{"formula": "Zn2Ni6Ge", "sg": "P-62m", "case": "neutral Ge-on-Ni antisite defect (GeNi) (12-fold site), calculated in a cell of 27 atoms", "xc": "SOGGA", "density of states N(E) averaged over approximately EF ± 0.4 eV [states/eV per atom]": 0.796}